Computed values

## Si$_{2}$CN$_{4}$ [Aea2, No. 41], point defect Ce$_\text{C}$
DFT-r2SCAN results
remark: this charge state isn't settled
shortest Ce–N bond length, q = 0: 1.94 Å
off-center distance of the Ce dopant, charge state 0: 1.60 Å
shortest Ce–N bond length, q = -1: 2.01 Å
off-center distance of the Ce dopant, charge state -1: 1.83 Å
shortest Ce–N bond length, q = -2: 2.09 Å
off-center distance of the Ce dopant, charge state -2: 1.87 Å